Task: estimate the DFT (r2SCAN) result for Cu(Ga) in ordered Ga₀.₂₅Al₀.₇₅P [P-43m] (atomically ordered alloy).
Answer: QTAIM charge of the Cu atom with the defect in the +1 charge state 0.40 e, QTAIM charge of the Cu atom with the defect in the 0 charge state 0.39 e, QTAIM charge of the Cu atom with the defect in the -1 charge state 0.37 e and QTAIM charge of the Cu atom with the defect in the -2 charge state 0.27 e